Computed values

* YCoZn11 (C2/m): r2SCAN number of 4d electrons per yttrium atom in filled states 3.0, occupied Y 4d band centre relative to EF -2.23 eV, number of 3d electrons per cobalt atom in filled states 8.1, occupied Co 3d band centre relative to EF -1.95 eV, number of 3d electrons per zinc atom in filled states 10, occupied Zn 3d band centre relative to EF -7.72 eV
* Co2PaOsO8 (Cmmm): r2SCAN+U ⟨q_Bader⟩(Co) 1.50 e, ⟨q_Bader⟩(Pa) 2.98 e, ⟨q_Bader⟩(Os) 2.70 e, ⟨q_Bader⟩(O) -1.09 e